First-principles data

compound	space group	system	theory	result
Nb2SSe2Te	P3m1	ordered P3m1 structure with 8% unlike-atom pairs	r2SCAN+D3(BJ)	length of lattice vector a 3.476 angstrom; lattice constant c 12.97 angstrom; theoretical density 6.160 g/cm^3; mean nearest-neighbour distance 2.588 angstrom
bismuth sesquioxide	Fd-3m	-	DFT (LDA)	electron effective mass m* 0.53 m₀